{"compound": "AuSn₂", "space_group": "Fm3̄m", "system": "neutral gold vacancy (VAu), Sn-rich environment, 24 atoms per supercell", "method": "r2SCAN+rVV10", "remark": "doubtful: it includes the strain energy of another functional's geometry", "E_f [eV]": 0.41}
{"compound": "YScSi₂O₇", "space_group": "C2", "system": "neutral oxygen vacancy (VO) (site 3 of 4), pure-element reservoirs, 33-atom supercell", "method": "MACE-MPA-0 (machine-learned potential)", "E_f [eV]": 5.97}
{"compound": "NaLiTaNbO6", "space_group": "R3", "system": "neutral Li vacancy, 40-atom cell, from the pure elements", "method": "MACE-MPA-0 (machine-learned potential)", "E_f [eV]": 3.66}
{"compound": "Si₄CGe₃", "space_group": "R3m", "system": "neutral germanium-on-silicon antisite (GeSi) (site 3 of 4), pure-element reservoirs, 32-atom supercell", "method": "DFT (PBEsol)", "E_f [eV]": 0.38}
{"compound": "CaCuF₄", "space_group": "I4/mcm", "system": "neutral copper vacancy (VCu), pure-element reservoirs, 24-atom supercell", "method": "r2SCAN meta-GGA", "remark": "doubtful: it includes the strain energy of another functional's geometry", "E_f [eV]": 6.41}
{"compound": "LiNbO₂", "space_group": "P6₃/mmc", "system": "neutral lithium-on-niobium antisite (LiNb), pure-element reservoirs, 32-atom supercell", "method": "DFT (PBE)", "remark": "doubtful: it includes the strain energy of another functional's geometry", "E_f [eV]": 1.80}
{"compound": "CdZn₂O₃", "space_group": "P6₃mc", "system": "neutral zinc vacancy (VZn) (site 1 of 2), pure-element reservoirs, 48-atom supercell", "method": "PBE+rVV10L", "remark": "doubtful: it includes the strain energy of another functional's geometry", "E_f [eV]": 5.28}
{"compound": "ordered Ge₀.₃₇₅Si₀.₆₂₅", "space_group": "Pm", "system": "neutral silicon interstitial (Siᵢ), Ge-rich environment, 32 atoms per supercell", "method": "DFT (PBEsol)", "remark": "doubtful: it includes the strain energy of another functional's geometry", "E_f [eV]": 3.01}
{"compound": "In3GaP4", "space_group": "P-4m2", "system": "neutral Cu interstitial, under +1.6% of biaxial strain in the (001) plane (on the ordered crystal's own axes), 32-atom cell, from the pure elements", "method": "DFT-LDA", "remark": "doubtful: it includes the strain energy of another functional's geometry", "E_f [eV]": 1.14}
{"compound": "calcite-type FeBO₃", "system": "neutral boron-on-iron antisite (BFe), pure-element reservoirs, 40-atom supercell", "method": "DFT (PBEsol)", "E_f [eV]": -0.35}
{"compound": "MgZrInC", "space_group": "P-6m2", "system": "neutral In-on-Mg antisite, 32-atom cell, from the pure elements", "method": "r2SCAN meta-GGA", "E_f [eV]": 0.87}
{"compound": "CdSnO₃", "space_group": "R32", "system": "neutral oxygen vacancy (VO) (4-fold site), pure-element reservoirs, 30-atom supercell", "method": "MACE-MPA-0+D3(BJ) (machine-learned potential)", "E_f [eV]": 3.66}